{"compound": "beta-N4Si3", "system": "O interstitial defect adjacent to a Si vacancy (O(i)–V(Si)), charge +3, C1 symmetry, atom: the defect's O, with 2 N as neighbours", "method": "r2SCAN", "single-atom (Einstein) wavenumber (stiffest axis, with all other atoms held) [cm-1]": 705, "single-atom (Einstein) wavenumber (middle axis, with all other atoms held) [cm-1]": 643, "single-atom (Einstein) wavenumber (softest axis, with all other atoms held) [cm-1]": 349}
{"compound": "monoclinic HfO2", "system": "Hf-site Nb adjacent to O-site C (NbHf–CO), charge +3, at a 3-fold site of O, C1 symmetry, atom: the defect's C, with 2 O, 1 Nb and 2 Hf as neighbours", "method": "r2SCAN", "remark": "the structure may be metastable in r2SCAN", "single-atom (Einstein) wavenumber (stiffest axis, with all other atoms held) [cm-1]": 866, "single-atom (Einstein) wavenumber (middle axis, with all other atoms held) [cm-1]": 684, "single-atom (Einstein) wavenumber (softest axis, with all other atoms held) [cm-1]": 465}